Calculated properties

With r2SCAN meta-GGA, we obtain for monoclinic La$_{2}$Sc$_{2}$N$_{3}$F$_{3}$ (#6) a mean atomic volume of 15.2 Å³/atom.